compound & symmetry & functional & remark & net moment [μB per atom] \\
\hline
BeRu2NdC & Cmcm, No. 63 & DFT-r2SCAN & 4f moments left out & 0.00 \\
YTe$_2$ & P4/nmm, no. 129 & DFT-PBEsol & - & 0.00 \\
NaTaB$_2$O$_6$ & Cm, no. 8 & DFT-HSE06 & - & 0.00 \\
HfSnS$_3$ & Pnma, no. 62 & r2SCAN+rVV10 & - & 0.00 \\
Sn2Sb2Se5 & P-3m1 & r2SCAN+rVV10 & - & 0.00 \\
TaMoBC & Cmcm & DFT-r2SCAN & - & 0.00 \\
SrPb$_2$Sn & P3m1, no. 156 & DFT-r2SCAN & - & 0.00 \\
HgSn2 & I4/mmm & r2SCAN+rVV10 & - & 0.00 \\
Cs$_2$PtP$_2$ & Cmcm, no. 63 & r2SCAN+rVV10 & - & 0.00 \\
AsPSe$_3$ & P3, no. 143 & r2SCAN+rVV10 & - & 0.00 \\
Ra3Au2 & R-3m & DFT-r2SCAN & - & 0.00 \\
BaPbO$_2$ & C2/c, no. 15 & DFT-r2SCAN & - & 0.00 \\
K$_3$Pd$_2$AuH$_7$ & Pmmm, no. 47 & r2SCAN+rVV10 & - & 0.00 \\
ordered K$_{0.5}$Li$_{0.5}$AlTe$_2$ & I$\bar{4}$, no. 82 & DFT-r2SCAN & - & 0.00 \\
IrZn & P$\bar{6}$m2, no. 187 & DFT-r2SCAN & - & 0.00 \\
Ca(OH)F & P2$_1$/m, no. 11 & DFT-r2SCAN & - & 0.00 \\